DFT results

Within r²SCAN+rVV10, wz-Al₀.₈₃Sc₀.₁₇N with a cation-site Gd concentration of 4.17% (stress-free, Al₃₈Sc₈Gd₂N₄₈ SQS supercell, one configuration) (remark: this method missed its lab check) is found to have a kt² of 11.7 %.
Within r²SCAN+rVV10, wurtzite AlN co-doped with Li (4.17% of cation sites) and P (4.17% of cation sites) (stress-free, Al₄₄Li₂P₂N₄₈ SQS supercell, one configuration) (remark: this method missed its lab check) is found to have a kt² of 6.9 %.
wurtzite AlN with Lu on 8.33% of the cation sites (stress-free, one quasi-random Al44Lu4N48 cell) was studied in r2SCAN (remark: the same calculation in r2SCAN+rVV10 missed its lab check), where its kt² equals 8.6 %.
wurtzite AlN co-doped with Ca (16.7% of cation sites) and Zr (16.7% of cation sites) (stress-free, Al₃₂Ca₈Zr₈N₄₈ SQS supercell, one configuration) was studied in PBEsol (remark: the same calculation in r2SCAN+rVV10 missed its lab check), where its kt² equals 12.9 %.
Within PBEsol, wurtzite AlN co-doped with Ga (12.5% of cation sites) and Y (12.5% of cation sites) (stress-free, Al₃₆Ga₆Y₆N₄₈ SQS supercell, one configuration) (remark: the same calculation in r2SCAN+rVV10 missed its lab check) is found to have a kt² of 9.3 %.
wurtzite AlN with Mg on 12.5% of the cation sites and Hf on 12.5% of the cation sites, with the dopants confined to every second basal plane (stress-free, Al36Mg6Hf6N48 cell) was studied in HSE06 (remark: the same calculation in r2SCAN+rVV10 missed its lab check), where its kt² equals 10.8 %.
wz-ZnO with a cation-site Sr concentration of 16.7% (stress-free, Zn₄₀Sr₈O₄₈ SQS supercell, one configuration) was studied in r2SCAN (remark: not checked against measurements), where its kt² equals 10.1 %.
wurtzite AlN with In on 25% of the cation sites, with the dopants confined to every second basal plane (stress-free, Al36In12N48 cell) was studied in PBEsol (remark: the same calculation in r2SCAN+rVV10 missed its lab check), where its kt² equals 4.5 %.
wurtzite AlN co-doped with Mg (8.33% of cation sites) and Hf (8.33% of cation sites) ((0001) layer biaxially strained by +3%, one Al₄₀Mg₄Hf₄N₄₈ quasirandom cell, no configurational averaging) was studied in PBEsol (remark: the same calculation in r2SCAN+rVV10 missed its lab check), where its kt² equals 28.6 %.
Within r²SCAN+rVV10, wurtzite Al0.67Sc0.33N with B on 8.33% of the cation sites ((0001) film at -2% biaxial strain, one quasi-random Al28Sc16B4N48 cell) (remark: this method missed its lab check) is found to have a kt² of 7.7 %.
Within r²SCAN+rVV10, wurtzite AlN co-doped with Ca (16.7% of cation sites) and Ti (16.7% of cation sites) ((0001) layer biaxially strained by -2%, one Al₃₂Ca₈Ti₈N₄₈ quasirandom cell, no configurational averaging) (remark: this method missed its lab check) is found to have a kt² of 4.0 %.
wurtzite AlN co-doped with Mg (12.5% of cation sites) and Ti (12.5% of cation sites) (stress-free, Al₃₆Mg₆Ti₆N₄₈ SQS supercell, one configuration) was studied in LDA (remark: the same calculation in r2SCAN+rVV10 missed its lab check), where its kt² equals 14.7 %.